1. antipolar ZrO2 (orthorhombic, Pbca, No. 61) with site occupancies of 3.12% Y (cation) and 1.56% H (anion), stress-free, Zr31YO63H SQS supercell, one configuration: r2SCAN+rVV10 (remark: not checked against measurements) calculated bandgap (counting any defect levels) 4.30 eV
2. polar orthorhombic (Pca21) Hf0.25Zr0.75O2 with Y on 6.25% of the cation sites and compensating vacancies on 1.56% of the O sites, zero stress, single Zr23Hf7Y2O63 SQS, homogeneous polarization switching via Pbcm, O ions crossing the cation planes: HSE06 on r2SCAN+rVV10 geometries calculated bandgap (at the transition state) 4.83 eV
3. zinc blende ZnS with Cd on 50% of the cation sites, stress-free, one quasi-random Zn24Cd24S48 cell: HSE06 on r2SCAN+rVV10 geometries (remark: this method missed its lab check) calculated bandgap (counting any defect levels) 2.63 eV
4. HfO2 in the tetragonal P42/nmc phase with 6.25% barium and 12.5% niobium substitution on the cation sublattice, stress-free, Hf26Nb4Ba2O64 SQS supercell, one configuration: r2SCAN+rVV10 (remark: not checked against measurements; the tetragonal cell is distorted, and is tetragonal only on average) calculated bandgap (counting any defect levels) 3.31 eV
5. bilayer of HfSSe (Se-Hf-S from the bottom) on SnS2 in AbC BaC stacking, registry given bottom first, anions in caps, strained to a shared lattice constant a: HSE06 on r2SCAN+rVV10 geometries (remark: not checked against measurements) calculated bandgap 1.35 eV
6. (Ba, W):ZrO2, antipolar orthorhombic Pbca, Ba/(all cations) = 6.25%, W/(all cations) = 6.25%, stress-free, Zr28Ba2W2O64 SQS supercell, one configuration: HSE06 on r2SCAN+rVV10 geometries (remark: not checked against measurements) calculated bandgap (counting any defect levels) 3.52 eV
7. Al/P co-doped orthorhombic Pbcn HfO2 with 3.12% Al and 3.12% P on the cation sites, stress-free, Hf30AlPO64 SQS supercell, one configuration: HSE06 on r2SCAN+rVV10 geometries (remark: not checked against measurements) calculated bandgap (counting any defect levels) 5.98 eV
8. wurtzite ZnO doped with Ti (4.17% of cation sites), charge-compensated by cation vacancies (4.17% of cation sites), stress-free, Zn44Ti2O48 SQS supercell, one configuration: HSE06 on r2SCAN+rVV10 geometries (remark: this method missed its lab check) calculated bandgap (counting any defect levels) 2.53 eV
9. layered hexagonal phase of AlN containing gallium at 12.5% and lanthanum at 12.5% of the cation sites, constrained to stay flat, stress-free, Al36Ga6La6N48 SQS supercell, one configuration: r2SCAN+rVV10 (remark: the same calculation in HSE06 missed its lab check) calculated bandgap (counting any defect levels) 2.21 eV
10. Pb-substituted perovskite CaTiO3 (2 Pb on Ca sites per 8 formula units), SG P42mc, 1 SQS cell, unstressed: DD-PBE0 on r2SCAN+rVV10 geometries (remark: not checked against measurements) calculated bandgap 3.38 eV
11. Zn/Ti co-substituted wurtzite AlN with cation-site fractions of 8.33% Zn and 8.33% Ti, ε = -1% (biaxial), (0001) film, Al40Zn4Ti4N48 SQS supercell, collective wurtzite-to-wurtzite inversion via the layered-hexagonal geometry: HSE06 on r2SCAN+rVV10 geometries calculated bandgap (at the transition state) 2.35 eV
12. beryllium-doped wurtzite Zn0.67Mg0.33O (4.17% of cation sites), stress-free, Zn30Mg16Be2O48 SQS supercell, one configuration: HSE06 on r2SCAN+rVV10 geometries (remark: this method missed its lab check) calculated bandgap (counting any defect levels) 3.44 eV
13. vacancy-compensated Gd-doped Hf0.5Zr0.5O2 (monoclinic, P21/c) with 12.5% Gd on cation sites and 3.12% vacancies on O sites, on a (001) polar-phase template at -2% epitaxial strain, in its own energetically favored orientation, one Hf14Zr14Gd4O62 quasirandom configuration: LDA (remark: not checked against measurements; 4f levels left out) calculated bandgap (counting any defect levels) 3.64 eV
14. (Al, W):HfO2, antipolar orthorhombic Pbca, Al/(all cations) = 6.25%, W/(all cations) = 3.12%, stress-free, Hf29Al2WO64 SQS supercell, one configuration: HSE06 on r2SCAN+rVV10 geometries (remark: not checked against measurements) calculated bandgap (counting any defect levels) 4.06 eV
15. wurtzite Zn0.67Mg0.33O with La on 4.17% of the cation sites and compensating vacancies on 2.08% of the cation sites, stress-free, one quasi-random Zn29Mg16La2O48 cell, lowest unconstrained path found for polarization reversal in 48 formula units: HSE06 on r2SCAN+rVV10 geometries calculated bandgap (at the transition state) 3.42 eV
16. rs-Al0.75Sc0.25N with 8.33 cation% Mg and 8.33 cation% Ti, stress-free, Al28Sc12Ti4Mg4N48 SQS supercell, one configuration: HSE06 on r2SCAN+rVV10 geometries (remark: this method missed its lab check) calculated bandgap (counting any defect levels) 1.88 eV
17. polar orthorhombic (Pca21) Hf0.5Zr0.5O2 with Er on 6.25% of the cation sites and compensating vacancies on 1.56% of the O sites, (111) film at +2% biaxial strain, one quasi-random Hf15Zr15Er2O63 cell, uniform polarization reversal with the polar and spacer layers swapping roles: HSE06 on r2SCAN+rVV10 geometries (remark: 4f levels left out) calculated bandgap (at the transition state) 5.19 eV
18. polar orthorhombic (Pca21) Hf0.5Zr0.5O2 with Ba on 3.12% of the cation sites and compensating vacancies on 1.56% of the O sites, film orientation (001), biaxial strain +1%, one Zr16Hf15BaO63 SQS, switching path: uniform, via Pbcm, oxygen through the cation planes: HSE06 on r2SCAN+rVV10 geometries calculated bandgap (at the transition state) 4.89 eV
19. 2D PbSnSeTe sheet with the SnS prototype structure, Sn and Te on the upper face and Pb and Se on the lower face, optimized from a polar starting geometry: r2SCAN+rVV10 (remark: not checked against measurements) calculated bandgap 0.84 eV
20. ZB AlN containing 8.33% strontium and 8.33% tin (cation basis), stress-free, Al40Sr4Sn4N48 SQS supercell, one configuration: HSE06 on r2SCAN+rVV10 geometries (remark: this method missed its lab check) calculated bandgap (counting any defect levels) 2.85 eV
21. wurtzite Al0.75Sc0.25N with Mg on 4.17% of the cation sites and Hf on 4.17% of the cation sites, stress-free, one quasi-random Al32Sc12Hf2Mg2N48 cell, uniform polarization reversal through the layered hexagonal structure: HSE06 on r2SCAN+rVV10 geometries calculated bandgap (at the transition state) 3.07 eV
22. wurtzite AlN with In on 4.17% of the cation sites and Gd on 4.17% of the cation sites, stress-free, one quasi-random Al44In2Gd2N48 cell, uniform polarization reversal through the layered hexagonal structure: HSE06 on r2SCAN+rVV10 geometries (remark: 4f levels left out) calculated bandgap (at the transition state) 3.93 eV
23. monoclinic (P21/c) Hf0.5Zr0.5O2 with Ti on 12.5% of the cation sites, clamped to the polar phase's (111) plane at +2% biaxial strain, in its own lowest orientation, one quasi-random Hf14Zr14Ti4O64 cell: LDA (remark: not checked against measurements) calculated bandgap (counting any defect levels) 3.14 eV
24. yttrium-substituted tetragonal HfO2 (P42/nmc) with a cation doping level of 12.5%, a compensating vacancy concentration of 3.12% of O sites and sequential dopant filling of adjacent cation layers parallel to (010) of the ferroelectric phase, fully relaxed Hf28Y4O62 supercell: HSE06 on r2SCAN+rVV10 geometries (remark: not checked against measurements; the tetragonal cell is distorted, and is tetragonal only on average) calculated bandgap (counting any defect levels) 5.97 eV